{"formula": "trigonal Al6Se5S", "sg": "P3m1, No. 156", "xc": "DD-PBE0", "calculated electronic band gap [eV]": 2.2}
{"formula": "orthorhombic YZnAl", "sg": "Imm2, No. 44", "xc": "hybrid DFT (HSE06)", "remark": "doubtful: it includes the strain energy of another functional's geometry", "heat of formation [eV atom⁻¹]": -0.5}
{"formula": "orthorhombic Cd3Be2Se5", "sg": "Imm2, No. 44", "xc": "DFT (PBEsol)", "CBM effective mass [m_0]": 0.13}
{"formula": "tetragonal SrMnInP", "sg": "P4/nmm, No. 129", "xc": "DFT (PBEsol)", "lowest zone-center optical phonon frequency (negative if imaginary) [1/cm]": -42.85}
{"formula": "CuPd3Au2Sn8", "sg": "Pm", "xc": "DFT (PBEsol)", "heat of formation [eV atom⁻¹]": -0.3}
{"formula": "tetragonal MnZnCu2Te4", "sg": "P-42m, No. 111", "xc": "DFT (PBEsol)", "remark": "not the ground state", "D(E) averaged from about 0.4 eV below to about 0.4 eV above E_F [states/eV per atom]": 0.516, "maximum spin magnetic moment on a single atom [Bohr magnetons]": 3.559}
{"formula": "tetragonal Au2InSb", "sg": "P4/mmm, No. 123", "xc": "rMS-RPBEl", "heat of formation [eV atom⁻¹]": -0.1}
{"formula": "HfZrAg4", "sg": "Immm", "case": "on the lattice of HfZrZn4", "xc": "DFT-LDA", "calculated electronic band gap [eV]": 0.0}
{"formula": "trigonal W2SSeTe2", "sg": "P3m1, No. 156", "xc": "evGW0@PBEsol", "calculated electronic band gap [eV]": 0.8}
{"formula": "rhombohedral CdGaBiTe", "sg": "R3m, No. 160", "xc": "hybrid DFT (HSE06)", "calculated electronic band gap [eV]": 0.0}
{"formula": "monoclinic Ta2NbSbO10", "sg": "Pm, No. 6", "case": "(010)-plane biaxial strain: +4.5%, cell clamped out of plane", "xc": "DFT (PBEsol)", "total energy per atom referenced to zero strain [meV per atom]": 32.47, "average in-plane normal stress (+ tensile, − compressive) [GPa]": 7.014}
{"formula": "tetragonal HfGeSe4", "sg": "I41/a, No. 88", "xc": "MS2", "calculated electronic band gap [eV]": 0.0}
{"formula": "monoclinic VCdI4", "sg": "C2/m, No. 12", "xc": "rev-vdW-DF2", "magnetic moment [μB per atom]": 0.5}
{"formula": "trigonal In2AlP2As", "sg": "P3m1, No. 156", "case": "-1.6% (0001) biaxial strain", "xc": "hybrid DFT (HSE06)", "calculated minimum vertical band gap [eV]": 1.395, "direction-averaged hole mass m_h (harmonic mean) [m_0]": 0.235, "total energy per atom referenced to zero strain [meV per atom]": 6.288, "average in-plane normal stress (+ tensile, − compressive) [GPa]": -2.530}
{"formula": "tetragonal Zr5TaGe4", "sg": "P4/m, No. 83", "case": "-2% (001) biaxial strain", "xc": "PET-OMAD-S (machine-learned potential)", "total energy per atom referenced to zero strain [meV per atom]": 10.89, "average in-plane normal stress (+ tensile, − compressive) [GPa]": -4.896}
{"formula": "tetragonal Ni6SiGe", "sg": "P4/mmm, No. 123", "case": "+2% axial strain in the [100] direction", "xc": "OFR2", "V/N [Å3/atom]": 11}